amorphous InGaZnO4 of low density (5.24 g/cm³), O atom (bonded to 1 In and 2 Ga; 3.78 Å from the defect) at interstitial H (charge +1; as a hydroxyl; nearest metals Ga at 2.3 Å, Zn at 2.6 Å, Zn at 2.8 Å, Ga at 3.3 Å and In at 3.5 Å) by LAK on r²SCAN geometries (remark: such values missed their lab check; a learned potential made the glass) => oxygen-17 quadrupolar coupling C_Q 4.85 MHz